First-principles data

r2SCAN gives Ba2Lu2O5 (Ima2) (-0.75% biaxial strain in the (100) plane) an electron effective mass of 0.53 electron masses.

HSE06 gives MgMnSe2 (P-4m2) (+2% biaxial strain in the (001) plane) an electron effective mass of 0.17 electron masses.

PBEsol predicts that Mg2BiSbN4 (Pmn21) has an electron effective mass of 0.58 electron masses.

HSE06 gives Al5PAs2Sb2 (I-4m2) (on the lattice of Ga5PAs2Sb2) an electron effective mass of 0.23 electron masses.

r2SCAN predicts that La2InGaC2O2 (P3m1) has an electron effective mass of 0.25 electron masses.

r2SCAN gives wolframite-type indium orthovanadate (P2/c) (-1% biaxial strain in the (100) plane) an electron effective mass of 2.88 electron masses.

rVV10 gives Ge3Cl8 (F-43c) an electron effective mass of 0.94 electron masses.

mTASK predicts that Au3NbS3Se (R3m) has an electron effective mass of 0.27 electron masses.

SOGGA predicts that α-PbO2-type tin(IV) oxide (Pbcn) (-4.5% biaxial strain in the (100) plane, other dimensions held) has an electron effective mass of 0.22 electron masses. Experiment gives unstrained SnO2 (P42/mnm) an electron mass of 0.3 m_e (density-of-states).

rVV10 gives CH3Cl3Sn (Pnma) (at 2 GPa) an electron effective mass of 0.63 electron masses.

r2SCAN+D3(BJ) gives Al2SeSCl2 (Pm) (+2.4% uniaxial strain along [010]) (remark: doubtful) an electron effective mass of 0.42 electron masses.

LDA predicts that BeCd3TeSe3 (R3m) has an electron effective mass of 0.10 electron masses.